CdHgS2 (Pmn21), (100) surface, 8.3 Å film
functional: Stillinger-Weber (force field)
surface energy: 0.8 J/m2